Calculated properties

The (010) face of Ir<sub>2</sub>Si (Pnma, no. 62) (film 4.0 angstroms in thickness) was studied in TM, where its computed electronic band gap equals 0.0 eV.
A Pt substitutional on Au (Pt<sub>Au</sub>) in BaAuGe (P2<sub>1</sub>3, no. 198) (25% Pt substitution) was studied in PBEsol, where its mean density of states in a window of roughly ±0.4 eV centred on E<sub>F</sub> equals 0.475 states/eV per atom.
ordered Sn<sub>0.2</sub>Ge<sub>0.8</sub>Se<sub>0.5</sub>S<sub>0.1</sub>Te<sub>0.4</sub> (Amm2, no. 38) was studied in PET-MAD-S 1.6 (machine-learned potential), where its maximum phonon frequency at Γ (simulation cell) equals 229.1 1/cm.
A neutral Pb-on-Te antisite (Pb<sub>Te</sub>) (next to 3 Cd, 2 Pb and 1 Sn) in PbCdSnTe<sub>3</sub> (P1, no. 1) (supercell of 36 atoms) was studied in PBEsol, where its mean outward relaxation of the nearest neighbours around the defect equals 0.003 angstrom and its largest displacement magnitude among host-lattice atoms equals 0.237 angstrom.
Within r²SCAN, ZrAgZnSn (Pmmm, no. 47) is found to have an a-axis lattice constant of 4.114 angstrom, a b-axis length of 4.225 angstrom and a cell parameter along the c axis of 4.390 angstrom.
Within optB88-vdW, a neutral C vacancy (site 1 of 4) in Hf6TiC7 (R-3m) (42-atom cell, from the pure elements) (remark: doubtful: it includes the strain energy of another functional's geometry) is found to have a defect formation energy of 1.0 eV.
Within LAK, Ti2CO (P4/mmm) is found to have a computed electronic band gap of 0.0 eV.
Within DD-r2SCANH, ordered SrIn<sub>0.5</sub>Ga<sub>1.5</sub>S<sub>4</sub> (P222, no. 16) is found to have an absorption edge at α = 10 μm⁻¹ of 5.067 eV, a reflectance at 589 nm of 14.33 %, a 589 nm refractive index of 2.218, an extinction coefficient at 589 nm of 0.000, a 193 nm refractive index of 2.850 and an extinction coefficient at 193 nm of 1.139.
A two-dimensional (2D) nanosheet of ordered Zr<sub>0.5</sub>Ti<sub>0.5</sub>S<sub>2</sub> (P2/m, no. 10) (layer count 1) was studied in BEEF-vdW, where its m<sub>h</sub>* (harmonic average over directions) equals 0.222 m0.
Within HSE12s, the (100) face of Ag<sub>2</sub>HgGeTe<sub>4</sub> (I-42m, no. 121) (film 12.7 angstroms in thickness) is found to have an E<sub>vac</sub> − E<sub>CBM</sub> of 4.8 eV.
ScBiSb<sub>2</sub>S<sub>6</sub> (Cm, no. 8) was studied in LDA, where its effective mass of electrons equals 0.49 m0.
CaSn<sub>2</sub>S<sub>4</sub> (Ama2, no. 40) was studied in r²SCAN, where its a-axis lattice constant equals 9.658 angstrom, its b-axis length equals 10.10 angstrom and its cell parameter along the c axis equals 7.299 angstrom.
Within PBEsol+DMFT, the (001) face of NiGe (nickel germanide) (P4/nmm, no. 129) (film 19.2 angstroms in thickness) is found to have a maximum dynamically screened moment of a d shell in the paramagnetic state of 0.051 μ_B, a largest equal-time local magnetic moment of any d shell of 0.989 μ_B and a QP mass enhancement of 1.150.
Within PBEsol, a thin (101)-oriented layer of NiAu<sub>2</sub>Zn<sub>3</sub> (roughly 9 angstroms thick, using the ordered phase's crystallographic axes, outermost gold atoms replaced by silver) is found to have a ⟨d<sub>NN</sub>⟩ of 2.516 angstrom, a distance between the outermost atomic planes of 7.421 angstrom and a separation between a replacement atom and the closest atom in the rest of the thin film of 2.638 angstrom.
Within WC, MnIrPt<sub>2</sub> (P4/mmm, no. 123) is found to have a mean density of states in a window of roughly ±0.4 eV centred on E<sub>F</sub> of 0.907 states/eV per atom and a largest single-site spin moment (m<sub>max</sub>) of 3.469 μ_B.
Within N12, Y<sub>2</sub>Pt<sub>6</sub>P (R-3m, no. 166) (remark: doubtful: it includes the strain energy of another functional's geometry) is found to have an E<sub>f</sub> of -1.0 eV per atom.